Compound	Method	Remark	Density [g/cm³]	Young's modulus [GPa]	Mean coordination of the cations	Mean bond length [Å]	Formation energy [eV/atom]
glassy Hf-Mg-O (cation ratio Hf:Mg = 52:48)	r2SCAN+rVV10	a learned potential made the glass	7.199	143.669	5.681	2.075	-3.411